First-principles data

According to r2SCAN meta-GGA, Al4SiO8 (space group C2/m, No. 12) has a rms displacement at 298 K (Al, a) of 0.058 Å, a rms displacement at 298 K (Al, b) of 0.052 Å, a rms displacement at 298 K (Al, c) of 0.057 Å, a rms displacement at 298 K (Si, a) of 0.062 Å, a rms displacement at 298 K (Si, b) of 0.053 Å and a rms displacement at 298 K (Si, c) of 0.056 Å.
At the HSE06 hybrid DFT level, CB electrons in DyCsS2 (space group R-3m, No. 166) shows a Seebeck coefficient at 600 K (doping 1e+18 per cm³) of -599 μV/K, a Seebeck coefficient at 600 K (doping 1e+19 per cm³) of -402 μV/K, a Seebeck coefficient at 600 K (doping 1e+20 per cm³) of -211 μV/K and a Seebeck coefficient at 600 K (doping 1e+21 per cm³) of -69 μV/K.
At the r²SCAN+U level, GaNiO3 (space group P-1, No. 2) (at 300 K) shows a median free path (heat carriers) of 57 nm, a median speed (heat carriers) of 3.9 km/s and a median lifetime (heat carriers) of 12 ps.
According to r2SCAN meta-GGA, ordered LiTa0.75Nb0.25O3 (space group R3, No. 146) (at 600 K) has a median free path (heat carriers) of 9.6 nm, a median speed (heat carriers) of 3.1 km/s and a median lifetime (heat carriers) of 2.8 ps.